Formula & Space group & System & Method & Result \\
\hline
ScSb$_{3}$Te$_{6}$ & R-3m & - & r²SCAN+D4 & modulus of elasticity in shear 18 GPa; Young's modulus 44 GPa \\
Li2Cu9NiGa4S16 & I-42m & - & r2SCAN meta-GGA & magnetization M 0.08 μ_B/atom \\
Sn$_{4}$PbZnNa$_{2}$ & P1 & temperature: 600, bands: hse06, carriers: holes, doping: 19 & perturbation theory (r²SCAN) & ion-clamped dielectric constant passed to AMSET 26.1 \\
YB$_{2}$C$_{3}$ & Cmmm & spin-orbit: if heavy & phonons alone in r²SCAN, at 300 K & phonon-limited electrical resistivity at 300 K 19.43 μΩ-cm; electron λ$_{mfp}$ (300 K, r2SCAN, any SOC correction applied) 11.7 nm \\
Tl2La2Ag4ThTe8 & C2/m & - & r2SCAN meta-GGA & average volume per atom 32.9 Å³/atom \\
CuK$_{3}$O$_{2}$ & P4$_{1}$2$_{1}$2 & temperature: 300 & Boltzmann equation in PET-MAD, on a structure that the potential relaxed and DFT didn't & mean ratio of phonon linewidth to phonon frequency at 300 K from the Boltzmann equation with MLIP force constants 11.35 % \\
B27 titanium monosilicide & - & - & r2SCAN meta-GGA & blueshift of the highest-frequency Raman-active mode under 1% linear compression 22.7 cm^-1 \\
InGa & P4/mmm & - & r²SCAN+rVV10 & transport spin polarization (negative if minority spins dominate) 0.00 %; √⟨v_F²⟩ 16.31 10⁵ m/s; ω$_{p}$,min over all directions 10.88 eV; electron mean free path–resistivity product λρ_0 6.8 10⁻¹⁶ Ω m²; minimum ρλ over the transport axes 6.7 10⁻¹⁶ Ω m²; ρλ along the worst axis 7.0 10⁻¹⁶ Ω m² \\
RbSnBi & C2221 & - & r2SCAN meta-GGA & modulus of elasticity in shear 8 GPa; Young's modulus 20 GPa \\
IrRhSrP$_{2}$ & P3$_{2}$21 & - & r2SCAN meta-GGA & theoretical density 7.99 g/cm^3; decomposition energy (negative if stable) -12 meV/atom; atomisation energy per atom 5.31 eV/atom \\
ReTi$_{2}$Zr$_{6}$(111) slab & C2/m & - & r2SCAN meta-GGA & γ$_{surf}$ 1.80 J m-2 \\
Nb$_{2}$Ta$_{4}$Ba$_{5}$CsO$_{18}$ & P-6m2 & - & r2SCAN meta-GGA & CIELAB a* − b* 10 \\
GeRuO4 & Cmmm & temperature: 300 & r2SCAN meta-GGA & τ$_{4ph}$⁻¹/τ$_{tot}$⁻¹ for heat-carrying modes (r2SCAN-BTE, T = 300 K) 2.8 %; mean free path above which phonons carry half of the heat at 300 K (Boltzmann transport, r²SCAN) 87.9 nm; r2SCAN gain in phonon thermal conductivity at 300 K with all elements monoisotopic 5.8 % \\
In$_{3}$Mg$_{3}$As$_{3}$Se$_{2}$S & Pmm2 & - & HSE06 hybrid DFT & magnetization M 0.00 μ_B/atom \\
YSi$_{3}$O & P-3m1 & - & r2SCAN meta-GGA & modulus of elasticity in shear 69 GPa; Young's modulus 170 GPa \\
BeZnTe$_{2}$ & P-4m2 & - & r2SCAN meta-GGA & theoretical density 5.36 g/cm^3; decomposition energy (negative if stable) 19 meV/atom; atomisation energy per atom 2.95 eV/atom \\